DFT results

[RPBE ΔSCF on r2SCAN+rVV10 geometries] bare Ir(111), surface Ir atom (bonded to 9 Ir, and to O of the adsorbate; 0.1 Å above the adsorbate-free surface's top heavy atom; one of 4 alike) beside the adsorbed product of the step MoO2Cl2 → MoOCl2* + O*, coverage 0.98 per nm² (remark: its lab check passed, but had no case like this; the product may have lower forms): Ir 4f7/2 BE (vs. EF, one-point calibration to experiment) = 60.58 eV, Ir 4f7/2 CLS relative to the substrate component = -0.23 eV